compound & symmetry & case & method & remark & result \\
\hline
OH over fluorinated c-Y2O3(111) (bixbyite, 3.1 F_br per nm²) & - & non-dissociative adsorption, θ = 0.52 nm⁻² & RPBE-D3//r2SCAN+rVV10 & not checked against measurements; the gap nearly closes, so it's sensitive to the cell and method; a bond of the surface opens & E_ad (negative values indicate attraction to the surface) -1.89 eV \\
amorphous ternary oxide containing indium and gallium in a mole ratio of 3 to 1 & - & Ga atom (bonded to 5 O at 1.83 to 2.21 Å), defect-free quenched configuration #4 & r2SCAN with semicore states & such values missed their lab check; a learned potential made the glass & C_Q(⁷¹Ga) -20.8 MHz \\
a-InGaZnO (In:Ga:Zn = 3:2:1) & - & O atom (bonded to 2 In and 2 Ga; 3.64 Å from the defect) at an O vacancy (charge +2; the missing O was bonded to 2 In and 1 Ga; nearest metals In at 2.2 Å, Ga at 2.3 Å, In at 2.6 Å, In at 3.0 Å and Ga at 3.4 Å) & LAK on r2SCAN geometries & such values missed their lab check; a learned potential made the glass & ¹⁷O NMR quadrupolar coupling parameter C_Q 2.89 MHz \\
o-HfO2 & Pca21, #29 & Ti replacing Hf (Ti_Hf), total magnetic moment 0 μB for q = 0 and 1 μB for q = -1 & HSE06 & such values missed their lab check & photoluminescence linewidth at 0 K for recombination of a conduction-band electron with the defect in charge state 0 0.58 eV; emission bandwidth at 0 K for hole capture by a center of charge -1 0.54 eV \\
clean Si0.5Ge0.5(100)-p(2×2) with buckled dimers & - & reaction SiH2Cl2 → SiH2Cl* + Cl*, 1.22 nm² of surface per supercell & r2SCAN+rVV10 & this method missed its lab check on barriers; a lower path may exist; a lower, reacted state exists; one random arrangement of the alloy & activation barrier from the adsorbed state 0.16 eV \\
adsorbed Co(CH3N(CH3)CH2CHN(CH3)CH3) on Co(0001) & - & - & optB88-vdW//rev-vdW-DF2 & the same calculation in rev-vdW-DF2 missed its lab check & formation energy referenced to solid Co and gas-phase CH4, NH3 and H2 5.30 eV \\
amorphous ternary oxide containing gallium and zinc in a mole ratio of 1 to 5 & - & Zn atom (neighbours O at 1.94, 1.96 and 2.03 Å; H at 1.72 Å; nearest metal Zn at 2.67 Å; 1.72 Å from the defect) at an O vacancy holding one H (charge -1; as H on metal; the missing O was bonded to 4 Zn; nearest metals Zn at 1.4 Å, Zn at 1.6 Å, Zn at 1.8 Å, Zn at 2.2 Å and Zn at 3.6 Å) & r2SCAN & not checked against measurements; a learned potential made the glass; metals trap two of the electrons, and in HSE06 such forms are almost never as stable as charge +1; without the cell's charged background, about 0.2 eV higher per unit of positive charge; with the core hole its sign may differ & initial-state contribution to the Zn 1s binding energy shift from the average over Zn atoms in the defect-free film 0.78 eV; defect-induced initial-state shift in the Zn 1s binding energy of the same atom 0.60 eV \\
fluorinated (-111) surface of monoclinic ZrO2 with 18.0 F atoms per nm² & - & reaction Zr* + F* + SiBr4(g) → ZrBr* + SiFBr3(g) at a top Zr atom (originally bonded to already come out onto the surface, 6.4 Å from its site, and has 6 F), on a reconstructed surface, cell area 1.33 nm² & HSE06-D3(BJ)//r2SCAN+rVV10 & not checked against measurements; a state may be metastable; the surface has many rebuilt forms, and lower ones may exist; the surface is metastable, as it has a lower form & ΔE_uptake of the ligand -0.30 eV \\
vacant O site with SH introduced, near the interface of amorphous Al2O3 on amorphous InGaZnO4 & - & distance from interface 1 into the amorphous InGaZnO4: 0.2 Å & HSE06 & one site in one model; the passivant doesn't stay bonded at the defect; not checked against measurements & binding energy (positive if bound) relative to a free SH radical, charge +1 before and after 3.06 eV \\
alpha-quartz SiO2 & P3221, #154 & C replacing O (C_O), charge 0, spin 1, about C1 symmetry, nucleus: O with 2 Si at 1.61 to 1.62 Å, 2.79 Å from the atom with the most spin & r2SCAN on HSE06 geometries & - & ¹⁷O quadrupole coupling constant -4.89 MHz; net unpaired spin inside the atomic Voronoi polyhedron 0.031 electrons \\
diamond cubic Si & Fd-3m & Zn on Si's site next to interstitial H, charge 0, spin 1/2, about C1 symmetry, nucleus: Si with 4 Si at 2.36 to 2.37 Å, 3.76 Å from the atom with the most spin & DD-PBE0 on HSE06 geometries & probably depends on the cell's size & net unpaired spin inside the atomic Voronoi polyhedron 0.027 electrons \\
isolated system of one neutral zinc atom and one neutral indium atom & - & b = 0 trajectory on the lowest electronic state found, as a function of relative translational energy & scalar-relativistic Hartree-Fock & not checked against measurements & minimum interatomic separation R_min in a collision at 1 eV 2.330 angstrom; minimum interatomic separation R_min in a collision at 3 eV 2.025 angstrom; minimum interatomic separation R_min in a collision at 10 eV 1.677 angstrom; minimum interatomic separation R_min in a collision at 30 eV 1.391 angstrom; minimum interatomic separation R_min in a collision at 100 eV 1.116 angstrom; minimum interatomic separation R_min in a collision at 300 eV 0.875 angstrom \\